1. Sn3TiMg2O10 [Cm], +1.5% biaxial strain in the (001) plane: LDA maximum first-shell bond length around oxygen 2.225 Å, lattice strain Δd/d0 of the (001) planes -0.994 %
2. MoWO6 [P21/m], +1.5% uniaxial strain along [001]: PBE maximum first-shell bond length around oxygen 1.915 Å, avg. transverse strain εT -0.317 %
3. Al3GaO6 [Cm], -0.75% biaxial strain in the (001) plane: PBEsol maximum first-shell bond length around oxygen 2.050 Å, lattice strain Δd/d0 of the (001) planes 0.441 %
4. Sn2OF2 [C2/m], -0.75% uniaxial strain along [001]: rev-vdW-DF2 maximum first-shell bond length around oxygen 2.125 Å, avg. transverse strain εT 0.290 %
5. Ag2ZnO2 [P21/c], +2% biaxial strain in the (100) plane: PBE maximum first-shell bond length around oxygen 2.267 Å, lattice strain Δd/d0 of the (100) planes -2.593 %
6. NbTaNa2O6 [Pmm2], at 9 GPa: r2SCAN maximum first-shell bond length around oxygen 2.035 Å, ΔV/V0 -4.434 %
7. InAlO3 [Cm], -1% biaxial strain in the (001) plane: PBEsol maximum first-shell bond length around oxygen 2.161 Å, lattice strain Δd/d0 of the (001) planes 0.510 %
8. TiSiO4 [Cmmm], -0.75% biaxial strain in the (001) plane: PBEsol maximum first-shell bond length around oxygen 1.974 Å, lattice strain Δd/d0 of the (001) planes 0.451 %